Computed values

Nb3Mo5 (Amm2); PBEsol; density of states N(E) averaged over approximately EF ± 0.2 eV: 0.559 states/eV per atom; shear modulus (VRH average): 98.10 GPa; VRH Young's modulus: 259.4 GPa; Hill-averaged Poisson ratio: 0.322; aggregate compressional wave velocity VP: 6.170 km/s; polycrystalline shear wave velocity: 3.163 km/s
SnAgSc (No. 187); r2SCAN; formation energy from the elements: -0.44 eV atom⁻¹